[HSE06] alpha-BeO, Ti_i: dNN(Ti–O) at q = +4 = 1.81 Å, dNN(Ti–Be) at q = -3 = 1.98 Å, dNN(Ti–Be) at q = -4 = 1.95 Å
[r2SCAN] monoclinic Al7GaN8 in Cm, Pd_Ga, an ordered alloy: net atomic charge of Pd from Bader analysis, defect charge state +2 = 0.98 e, net atomic charge of Pd from Bader analysis, defect charge state +1 = 0.86 e, net atomic charge of Pd from Bader analysis, defect charge state 0 = 0.74 e, net atomic charge of Pd from Bader analysis, defect charge state -1 = 0.54 e, net atomic charge of Pd from Bader analysis, defect charge state -2 = 0.16 e, net atomic charge of Pd from Bader analysis, defect charge state -3 = -0.29 e
[DD-PBE0 on HSE06 geometries] Si2N2O in Cmc21, F on O's site next to P on Si's site, charge +1, spin 1/2, about C1 symmetry, nucleus: P with 3 N at 1.64 to 1.65 Å, part of the defect and with the most spin: atomic spin population (Voronoi partitioning) = 0.540 electrons
[HSE06] Al dangling bond (backed by three N) with added OH near the interface of Si3N4 on the polar faces of Al0.25Ga0.75N, 0.7 Å into the Al0.25Ga0.75N from interface 1, the metal face, (0001), of Al0.25Ga0.75N against Si3N4 (remark: one site in one model; shallow levels aren't counted; a lower structure may be missing; its depth differs with its charge): thermodynamically stable charge state for all Fermi levels in the Al0.25Ga0.75N gap = 0.00 e
[RPBE//rev-vdW-DF2] splitting of surface-bound TiF4 into adsorbed TiF3 and one fluorine adatom on the aluminum-terminated (110) face of Al3Ti precovered with 17.9 titanium atoms per square nanometer, 1.4 nm² cell (remark: the surface itself rearranges; the program warned about an electronic state): apparent activation energy relative to the gas-phase reactant = -3.87 eV, ΔEa,app (covered − clean), with gas-phase reference states = -3.56 eV
[DD-r2SCAN] 4H-SiC, Ga_Si–O_C pair, in its lowest form at each charge (remark: not checked against measurements): defect relaxation volume in charge state +1 at EF = E_VBM = 2.1 Å^3, relaxation volume ΔV_rel of the +1 charge state, Fermi energy at the conduction band edge = 2.6 Å^3, ∂E^f/∂ε_biax, (001) plane, tensile ε > 0, q = +1, EF = VBM = -82 meV/%, dE^f/dε under [100] uniaxial tension, charge state +1, EF = EV = -33 meV/%
[transition-state theory on r2SCAN+rVV10 with PBEsol's prefactor] single Al adatom at an A step (with a square microfacet) of Rh(111) (remark: this method missed its lab check on barriers; the slab's magnetism may be an artefact; the prefactor is assumed, and may be tenfold off): frequency per pathway of exchange descent at the step edge at 25 °C = 650000 s⁻¹, frequency per pathway of exchange descent at the step edge at 100 °C = 1.5e+07 s⁻¹, frequency per pathway of exchange descent at the step edge at 250 °C = 5.4e+08 s⁻¹, frequency per pathway of exchange descent at the step edge at 400 °C = 3.9e+09 s⁻¹
[optB88-vdW//rev-vdW-DF2] the reaction Ru(C6H6)(tmm)* → Ru(C6H6)* + tmm* on Ru(0001) precovered with 3.1 tmm per nm², 1.59 nm² cell, tmm: trimethylenemethane (remark: the same calculation in rev-vdW-DF2 missed its lab check on clean surfaces' barriers; the clean surface's value is doubtful; only an estimate, as no saddle converged; it binds differently on the clean surface): ΔEa,app (covered − clean), with gas-phase reference states = 5.61 eV
[rev-vdW-DF2] Ir(100) with O at the transition state for inward diffusion, 1.7 O atoms/nm², between its most stable site on the surface and that up to 2.15 Å deep (remark: the real surface reconstructs, unlike this one): vertical position of O above the clean surface's outermost atoms = -0.08 Å, shortest O–Ir distance = 1.99 Å, Bader effective charge of O = -0.83 e
[HSE06-D3(BJ)//r2SCAN+rVV10] H/Ge(110) at a coverage of one H on every top-layer Ge atom, etch step (*Ge)Ge(OH)3 + H2O(g) + NH3(g) → *GeH + Ge(OH)4(g) + NH3(g) (H2O breaking the last Ge-Ge back bond, with NH3 as the proton's relay; once the site has reacted with 2 H2O), 1.36 nm² cell (remark: not checked against measurements): co-adsorption energy of the two reactant molecules (negative if bound) = -0.98 eV
[rev-vdW-DF2] reaction Al(CH3)* → Al* + CH3* on Al/Co-terminated CoAl(110) precovered with 7.7 Al(CH3) per nm², 0.91 nm² cell (remark: this method missed its lab check on clean surfaces' barriers; no saddle, and the path may rise further): energy barrier of the proposed pathway from the adsorbed reactant = 2.43 eV, peak energy of the proposed pathway relative to the adsorbed products at infinite separation = 0.50 eV
[HSE06 ΔSCF on r2SCAN+rVV10 geometries] clean m-ZrO2(001), C atom (in C2H5O; bonded to 3 H and C) of reacted EtOH (split into C2H5O (on Zr) and H (on O)), coverage 0.93 per nm² (remark: its lab check passed, but had no case like this; the surface is metastable, as it has a lower form; other products may be lower): BE(C 1s) relative to E_vac of the surface prior to adsorption (single-line experimental calibration) = 290.06 eV
[LAK on r2SCAN geometries] indium zinc oxide (amorphous, 1 In per 1 Zn), Zn atom (neighbours O at 1.82, 1.90 and 1.93 Å; nearest metal In at 3.02 Å; 2.03 Å from the defect) at an O vacancy (charge +2; the missing O was bonded to 1 In and 2 Zn; nearest metals Zn at 2.0 Å, In at 2.1 Å, Zn at 2.4 Å, Zn at 3.4 Å and Zn at 3.4 Å) (remark: such values missed their lab check; a learned potential made the glass; includes a lasting rearrangement of the glass): ⁶⁷Zn C_Q = 55.9 MHz, asymmetry ηQ of the quadrupole coupling tensor = 0.47
[r2SCAN] amorphous indium gallium zinc oxide with an atomic ratio of In:Ga:Zn = 3:1:1, O atom (bonded to 1 In and 2 Ga at 1.83 to 2.11 Å), defect-free, quenched sample 5 (remark: such values missed their lab check; a learned potential made the glass): C_Q (e²qQ/h) of ¹⁷O = 4.76 MHz, asymmetry ηQ of the quadrupole coupling tensor = 0.82
[PBEsol] (101) face of α-cristobalite SiO2 bearing 2.4 –OSi(CH3)3 and 2.4 –OH groups per square nanometer, band of the Si-O stretch of OH bonded to Si (mixed with the motion of the slab's own bonds; one mode per cell) at the reacting site before the step O-H* + SiMe3(NMe2) → O-SiMe3* + HNMe2, 1.6 nm² cell (remark: such values missed their lab check in r2SCAN+rVV10; one of several forms of this termination): harmonic frequency = 937 cm^-1
[r2SCAN+rVV10] shorted parallel-plate capacitor made of (0001)-oriented WZ Al0.67Sc0.33N and (111)-oriented, titanium-terminated TiN electrodes, 8 cation planes thick, ordered alloy with zigzag chains of the rarer cation, rock-salt TiN strained to fit the film, abrupt single-domain model, with W in place of the metal of the electrode's first plane at its top interface, polarized away from the top interface, planes counted from the interface that the polarization points away from (remark: not checked against measurements; the electrode is strained by up to 5.6%; an electrode reconstructed): out-of-plane polar cation–anion displacement δz in cation plane 7 = 0.53 Å, out-of-plane polar cation–anion displacement δz in cation plane 8 = 0.56 Å
[r2SCAN on HSE06 geometries] HfSiO4 in I41/amd, La on Hf's site next to a vacancy of O, charge 0, spin 1/2, about Cs symmetry, nucleus: O with 1 Si at 1.64 Å and 2 Hf at 2.11 to 2.32 Å, 3.29 Å from the atom with the most spin, mean of 2 alike (remark: this charge is never the stable one): atomic spin population (Voronoi partitioning) = 0.021 electrons
[PBEsol ΔSCF on r2SCAN+rVV10 geometries] bare Pd(111), O atom (in C5O5W; bonded to C; O-C 1.16 Å; one of 4 alike) of reacted W(CO)6 (split into C5O5W (on Pd) and CO (on Pd)), coverage 0.95 per nm² (remark: its lab check passed, but had no case like this; other products may be lower): BE(O 1s) relative to the Fermi edge with single-line experimental calibration = 531.25 eV
[detailed balance with unit sticking on r2SCAN+rVV10//rev-vdW-DF2] Al(CH3CH(CH2)CH3)2F adsorbed on Al-terminated NiAl(100) (remark: the same calculation in rev-vdW-DF2 missed its lab check on binding energies; some starts fell apart, so it may be short-lived): lg(k_des/s⁻¹) at T = 200 °C = -9.6, lg(k_des/s⁻¹) at T = 300 °C = -4.7, lg(k_des/s⁻¹) at T = 400 °C = -1.2
[r2SCAN on r2SCAN+rVV10 geometries] bare wurtzite ZnO(10-10), N atom (in C4H12NSi; bonded to 2 C and Si, and to Zn of the surface) of the adsorbed product of the step SiH2(NEt2)2 → SiH2(NEt2)* + NEt2*, coverage 0.75 per nm² (remark: the product may have lower forms): initial-state Bader charge of N (no core hole) = -1.49 e, atoms-in-molecules (AIM) charge on N with the core vacancy present and its charge counted = -1.32 e, ΔN_Bader of the adsorbate (core-hole state minus ground state, overestimates charge transfer) = 0.22
[HSE06 on r2SCAN geometries] indium gallium oxide (amorphous, 3 In per 1 Ga), O atom (bonded to 3 In; 2.56 Å from the defect) at interstitial H (charge -1; as H on metal; nearest metals In at 1.8 Å, In at 1.9 Å, In at 3.0 Å, In at 3.1 Å and In at 3.1 Å) (remark: such values missed their lab check; a learned potential made the glass; usually not the lowest form at this charge): C_Q (e²qQ/h) of ¹⁷O = 3.07 MHz
[PBE0-D3(BJ)//ωB97X-D3(BJ)] gaseous TeCl(OtBu), name: (tert-butoxo)chlorotellurium (remark: not checked against measurements): IP_vert = 8.12 eV, first adiabatic ionization energy = 7.98 eV, vertical EA = 0.40 eV, electron affinity E(optimized neutral) − E(optimized anion) = 1.95 eV, vertical electron detachment energy of the anion = 3.14 eV
[PBEsol] fluorite CaF2, interstitial tantalum (Ta_i) diffusion, path: the lowest for long-range travel, charge +2 (remark: the supercell may bias an open shell's anisotropy; not checked against measurements): lowest slope of migration energy vs. tensile biaxial strain in the (001) plane among hop orientations = -141 meV/%, biaxial strain sensitivity of the activation energy for migration, (001) plane, tension positive, signed maximum over orientations = -43 meV/%, (∂Em/∂ε)_min over orientations, uniaxial stress along [110], tension positive = -70 meV/%, maximum strain derivative of the migration barrier over orientations, uniaxial stress along [110] (tensile strain positive) = 31 meV/%
[r2SCAN+rVV10//rev-vdW-DF2] the reaction SiH2Cl2* → SiH2Cl* + Cl* on Co/Si-terminated CoSi(100) precovered with 4.3 PF3 per nm², 1.17 nm² cell (remark: the same calculation in rev-vdW-DF2 missed its lab check on clean surfaces' barriers; the barrier may be too low, as DFT didn't follow the whole path; the slab's lower magnetic state isn't used): energy barrier for the surface reaction from the adsorbed initial state = 0.75 eV, reverse activation barrier from the separately adsorbed products = 1.05 eV, apparent activation energy relative to the gas-phase reactant = -0.40 eV, ΔEa,app (covered − clean), with gas-phase reference states = 1.02 eV
[HISS] hexagonal La2O3 in P-3m1, interstitial O, net spin 1 μB at charge +1 and 0 μB at charge 0 (remark: one charge is never the lowest (negative U); the host itself traps this carrier about as well; this method missed its lab check): donor level (+1/0) above Ev = 0.93 eV, donor level (+1/0) below Ec = 4.96 eV
[G0W0@ωB97X-D3(BJ)//ωB97X-D3(BJ)] gaseous Ti(NHtBu)(OMe)3, name: (tert-butylamido)trimethoxotitanium (remark: not checked against measurements): binding energy of occupied level 1 counted down from the HOMO, degenerate levels counted once = 8.5 eV, binding energy of occupied level 2 counted down from the HOMO, degenerate levels counted once = 9.9 eV, binding energy of occupied level 3 counted down from the HOMO, degenerate levels counted once = 10.4 eV, binding energy of occupied level 4 counted down from the HOMO, degenerate levels counted once = 10.6 eV, binding energy of occupied level 5 counted down from the HOMO, degenerate levels counted once = 11.0 eV, binding energy of occupied level 6 counted down from the HOMO, degenerate levels counted once = 11.2 eV
[r2SCAN] amorphous Ga-Zn oxide (Ga:Zn = 1:5), O atom (of a hydroxyl; neighbours Zn at 1.95 Å (which has 4 O), Zn at 2.03 Å (4 O); H at 0.967 Å; 0.97 Å from the defect) at interstitial H (charge -1; as a hydroxyl; nearest metals Zn at 2.5 Å, Zn at 2.5 Å, Zn at 3.3 Å, Zn at 3.4 Å and Zn at 3.6 Å) (remark: such values missed their lab check; a learned potential made the glass; it may ionize in a larger cell; metals trap two of the electrons, and in HSE06 such forms are almost never as stable as charge +1; the sign means little, as η is near 1): C_Q (e²qQ/h) of ¹⁷O = 7.11 MHz, asymmetry ηQ of the quadrupole coupling tensor = 0.92
[PBE0-D3(BJ)//ωB97X-D3(BJ)] gas-phase dissociative ionization e⁻ + Zr(NH2)2(NMe2) → Zr(NH2)2 + NMe2⁺ (rearranged) + 2 e⁻ (remark: not checked against measurements; a ground state's spin is unsure): 0 K thermochemical threshold energy = 9.84 eV
[LDA] a (100) superlattice of rutile TiO2 and HfO2, 7 and 1 cation planes in turn, stress-free, space group P2/m, the ideal rutile cell's axes (remark: the same calculation in PBEsol on the r2SCAN+rVV10 structure missed its lab check; the rutile cell can't hold a distortion that may lower it): high-frequency dielectric constant along a = 7.08, high-frequency relative permittivity ε∞ in the b direction = 7.15, cc component of the high-frequency dielectric tensor ε∞ = 8.34
[PBEsol ΔSCF on r2SCAN+rVV10 geometries] bare GaN(10-10) surface, surface Ga atom (bonded to 3 N, and to O of the adsorbate; 0.1 Å below the adsorbate-free surface's top heavy atom; one of 2 alike) beside reacted H2O2 (split into HO2 (on Ga) and H (on N)), coverage 1.01 per nm² (remark: its lab check passed, but had no case like this; its calibration, in a metal, may not carry over; other products may be lower): BE(Ga 2p3/2) relative to E_vac of the surface prior to adsorption (single-line experimental calibration) = 1121.85 eV
[DD-RSH-CAM] w-InN, Pt_i (remark: an unsure finite-size correction; a lower state may be missing; this method missed its lab check on levels): E_ZPL (electron capture, initial charge +2) = 0.34 eV, Franck–Condon relaxation energy on electron trapping by the +2 charge state = 0.88 eV, average vibrational quantum for electron capture by a centre of charge +2 = 53 meV, configuration-coordinate crossing-point barrier for electron capture by the +2 charge state = 0.08 eV
[DD-RSH-CAM] luzonite-type AlGa3As4, Rh_Ga, an ordered alloy (remark: a charge may not be stable): most positive stable charge state = 2 e, lowest thermodynamically stable charge state = -2 e